Simulation summary

When monoclinic PrTlP₂S₇ [P2₁/c, No. 14] is calculated with r2SCAN+rVV10 shifted to the HSE06 gap, the long-wavelength refractive index is 2.39, the high-frequency dielectric constant is 5.73, the RI at 589 nm is 2.51, the double refraction at long wavelengths is 0.058, the double refraction for 589 nm light is 0.072 and the Vd is 15.
We ran r2SCAN+U on triclinic Pd₃NiK₂F₁₂ [P1, No. 1] and found that its calculated minimum vertical gap between the valence and conduction bands is 0.75 eV.
We ran DFT-r2SCAN on rhombohedral CuPdRu₂Sc₄ [R-3m, No. 166] and found that its mean atomic volume is 16.7 A^3/atom.
We ran DFT-r2SCAN on rhombohedral Fe₂Mn₇Hf₃ [R-3m, No. 166] and found that its mean atomic volume is 14.8 A^3/atom.